Task: estimate the MS-PBEl result for the (010) surface of LiSnBr3 (space group P21/m) (8.6 Å film).
Answer: computed Eg 3.32 eV

Q: What does r²SCAN give for the (001) surface of CaAgGa4 (space group C2/m) (15.5 Å film)?
A: The work function is 4.43 eV.

Q: What does HSE06 give for N substituting for O in Pb2OClI (space group C2/m) (1 in 6) (remark: doubtful)?
A: The computed widest band gap in the vicinity of the Fermi level is 1.385 eV.

Task: estimate the r²SCAN result for Sr3In3SnGe2H3 (space group R3).
Answer: average electron effective mass 0.26 m_e